1. Ti3Ni2N3 (#139): GGA-PBEsol volume 9.8 A^3/atom
2. TaTi2S5 (#12): r2SCAN+rVV10 volume 18.1 A^3/atom
3. Fe4MnSiB2 (#140): r²SCAN volume 9.9 A^3/atom
4. BaTi8O16 (C2/c): r2SCAN+U volume 12.3 A^3/atom
5. AlF (#107): r²SCAN volume 15.9 A^3/atom
6. MgNiFeSnSe4 (Pmmm): r2SCAN+rVV10 volume 21.9 A^3/atom
7. NbCrO5 (#2): r2SCAN+U+rVV10 volume 10.7 A^3/atom
8. WRu2O6 (#136): r2SCAN+U volume 10.8 A^3/atom